{"compound": "AsTeSe2", "space_group": "P1", "system": "conduction electrons", "method": "r²SCAN with spin–orbit coupling", "remark": "The undoped crystal's own electrons and holes change the coefficient by 10 μV/K or more up to 10¹⁸ per cm³ at 900 K, and the second set's often at heavier doping and lower temperature too. Those values hang on the gap, and on giving electrons and holes the same relaxation time. r2SCAN usually makes a gap too narrow. HSE06 gives these bands a gap of 1.35 eV", "largest ratio of power factor to scattering time at 300 K [×10¹⁰ W/(m K² s)]": 7.8, "largest ratio of power factor to scattering time at 600 K [×10¹⁰ W/(m K² s)]": 23, "largest ratio of power factor to scattering time at 900 K [×10¹⁰ W/(m K² s)]": 39}